Calculated properties

NbTi3CN3 (R3m) / PET-MAD-S 1.6 (machine-learned potential) (remark: without LO-TO splitting) / ω_max(Γ): 620 cm^-1
BaIrSiO6 (P312) / HSE12s (remark: without LO-TO splitting) / ω_max(Γ): 808 cm^-1
Sn2AuNi (P-3m1) / DFT (LDA) (remark: without LO-TO splitting) / ω_max(Γ): 232 cm^-1
InNb5 (P4/mmm), (001)-plane biaxial strain: +3.6%, cell clamped out of plane / DFT (PBEsol) (remark: without LO-TO splitting) / ω_max(Γ): 208 cm^-1
Ag2BaSiSe4 (I-42m), under biaxial strain of +1% in the (001) plane / DFT (PBEsol) (remark: without LO-TO splitting) / ω_max(Γ): 400 cm^-1
Cu4TiAgPt4 (Pmmm), at 5 GPa / PET-OMat-S (machine-learned potential) (remark: without LO-TO splitting) / ω_max(Γ): 262 cm^-1
Ti2Zr3Mg (P4/mmm) / DFT (PBEsol) (remark: without LO-TO splitting) / ω_max(Γ): 237 cm^-1
Ge2Si2C (R3m), +2.4% biaxial strain in the (0001) plane, other dimensions held / DFT (PBEsol) (remark: without LO-TO splitting) / ω_max(Γ): 749 cm^-1
PtTe2 (P-3m1), under uniaxial strain of +1% in the [11-20] direction, other dimensions fixed / DFT (PBEsol) (remark: without LO-TO splitting) / ω_max(Γ): 169 cm^-1
AlGa3In3As7 (R3m) / SevenNet-l3i5 (machine-learned potential) (remark: without LO-TO splitting) / ω_max(Γ): 335 cm^-1
ZnSrO2 (Pnma) / r2SCAN+D3(BJ)-ATM (remark: without LO-TO splitting) / ω_max(Γ): 656 cm^-1
MnCa2TeO6 (Fm-3m) / DFT (PBEsol) (remark: not the ground state; doubtful: the k-mesh, or the interpolation on it, may be too coarse; without LO-TO splitting) / ω_max(Γ): 630 cm^-1
SnPt2Rh (P4/mmm), uniaxial strain ε = -1.2% along [110] / hybrid DFT (HSE06) (remark: without LO-TO splitting) / ω_max(Γ): 210 cm^-1
Ba6Se3TeS2 (C2/m), -1% biaxial strain in the (001) plane / DFT (PBEsol) (remark: without LO-TO splitting) / ω_max(Γ): 184 cm^-1
full-Heusler Co2MnSi, under biaxial strain of +1% in the (001) plane / hybrid DFT (HSE06) (remark: without LO-TO splitting) / ω_max(Γ): 310 cm^-1
brookite (TiO2), shear strain of +6.75% between the [100] and [001] directions / CHGNet 0.3.0 (machine-learned potential) (remark: without LO-TO splitting) / ω_max(Γ): 816 cm^-1; vs experiment: unstrained TiO2 (rutile, P42/mnm): highest zone-centre phonon = 826 cm⁻¹ (Raman-active B2g mode)